Computed values

* orthorhombic Pd₅Au (No. 65): PET-OMat-S (machine-learned potential) bulk modulus 160 GPa